Task: estimate the r²SCAN result for YSbOI (R3m).
Answer: volumetric mass density 5.20 g cm⁻³, signed distance to the hull of all other phases (positive above) 84 meV per atom and atomisation energy per atom 4.86 eV atom⁻¹

Q: What does r2SCAN+U give for Ac<sub>2</sub>NiPdO<sub>6</sub> (Fm-3m)?
A: The volumetric mass density is 9.41 g cm⁻³ and the signed distance to the hull of all other phases (positive above) is 22 meV per atom.

Task: estimate the optB86b-vdW result for NaErTe<sub>2</sub> (R-3m).
Answer: volumetric mass density 6.04 g cm⁻³

Task: estimate the r2SCAN+U result for Mn<sub>2</sub>PdF<sub>6</sub> (P4<sub>2</sub>/mnm).
Answer: volumetric mass density 4.54 g cm⁻³ and signed distance to the hull of all other phases (positive above) 21 meV per atom

Q: What does r2SCAN+rVV10 give for KNi<sub>2</sub>CoO<sub>6</sub> (Cm)?
A: The volumetric mass density is 4.09 g cm⁻³, the signed distance to the hull of all other phases (positive above) is -33 meV per atom and the atomisation energy per atom is 4.62 eV atom⁻¹.

Task: estimate the r²SCAN result for Cs<sub>2</sub>NiMnF<sub>6</sub> (R-3m).
Answer: volumetric mass density 5.01 g cm⁻³, signed distance to the hull of all other phases (positive above) 7 meV per atom and atomisation energy per atom 4.24 eV atom⁻¹

Q: What does r2SCAN+rVV10 give for KInTe<sub>2</sub> (I-4m2)?
A: The volumetric mass density is 4.74 g cm⁻³, the signed distance to the hull of all other phases (positive above) is 63 meV per atom and the atomisation energy per atom is 2.96 eV atom⁻¹.

Q: What does r²SCAN give for Ni<sub>3</sub>Pt<sub>3</sub>GeSi<sub>2</sub> (P-62m)?
A: The volumetric mass density is 12.72 g cm⁻³, the signed distance to the hull of all other phases (positive above) is 17 meV per atom, the atomisation energy per atom is 5.46 eV atom⁻¹ and the D(E<sub>F</sub>) is 0.24 per eV per atom.

Q: What does r²SCAN give for Ba<sub>3</sub>ZnS<sub>4</sub> (I-43m)?
A: The volumetric mass density is 4.71 g cm⁻³, the signed distance to the hull of all other phases (positive above) is 165 meV per atom and the atomisation energy per atom is 4.34 eV atom⁻¹.

Task: estimate the r²SCAN result for Ag<sub>5</sub>Pb<sub>2</sub>O<sub>6</sub> (P-31m).
Answer: volumetric mass density 8.95 g cm⁻³, signed distance to the hull of all other phases (positive above) 55 meV per atom, atomisation energy per atom 3.36 eV atom⁻¹ and D(E<sub>F</sub>) 0.09 per eV per atom

Task: estimate the PBE result for magnesium thioaluminate (R-3m).
Answer: volumetric mass density 2.17 g cm⁻³, signed distance to the hull of all other phases (positive above) 29 meV per atom and atomisation energy per atom 4.12 eV atom⁻¹

Task: estimate the r2SCAN+rVV10 result for PdTcCl6 (P-31c).
Answer: volumetric mass density 3.67 g cm⁻³, signed distance to the hull of all other phases (positive above) 1 meV per atom and atomisation energy per atom 3.29 eV atom⁻¹

Task: estimate the r2SCAN+U result for CrSO4 (C2/c).
Answer: volumetric mass density 3.29 g cm⁻³

Task: estimate the PBE result for antifluorite dicalcium germanide.
Answer: volumetric mass density 2.71 g cm⁻³, signed distance to the hull of all other phases (positive above) 17 meV per atom and atomisation energy per atom 3.12 eV atom⁻¹

Q: What does r²SCAN give for ordered K<sub>0.5</sub>Na<sub>0.5</sub>F (Pnma)?
A: The volumetric mass density is 2.64 g cm⁻³, the signed distance to the hull of all other phases (positive above) is 54 meV per atom and the atomisation energy per atom is 3.81 eV atom⁻¹.

Task: estimate the r²SCAN result for Sr3CaTiO6 (R-3c).
Answer: volumetric mass density 4.73 g cm⁻³, signed distance to the hull of all other phases (positive above) 26 meV per atom and atomisation energy per atom 5.88 eV atom⁻¹